DFT results

## MgV2Rh3Sb3 (Cc)
r²SCAN results
E_f: -0.56 eV per atom

## BaYCuTeS2 (Cmcm, #63)
r²SCAN+rVV10 results
E_f: -1.77 eV per atom

## Li10PbSi2O10 (C2/m)
r²SCAN results
E_f: -2.36 eV per atom

## C9H14ClN3O3 (P2_1, #4)
r²SCAN+rVV10 results
E_f: -0.36 eV per atom

## La2AsP (P4/mmm, #123)
r²SCAN+rVV10 results
E_f: -1.82 eV per atom

## Na2BiNi2O6 (sodium bismuth nickel oxide) (C2/m, #12)
r²SCAN+U results
E_f: -1.32 eV per atom

## La-Ir-Pd compound La7Ir4Pd (Cm, #8)
r²SCAN results
E_f: -0.74 eV per atom

## Zr4CoC2 (zirconium cobalt carbide) (Cmcm, #63)
r²SCAN results
E_f: -0.64 eV per atom

## La-Pt compound LaPt2 (P6/mmm, #191)
r²SCAN results
E_f: -1.09 eV per atom

## Sr3CaSi8 (strontium calcium silicide) (R32, #155)
r²SCAN results
E_f: -0.41 eV per atom

## Pd-Pt-Bi compound Pd4Pt4Bi (I4/mmm, #139)
r²SCAN results
E_f: -0.10 eV per atom

## RbLiHgTe2 (rubidium lithium mercury telluride) (I-4m2, #119)
r²SCAN+rVV10 results
E_f: -0.88 eV per atom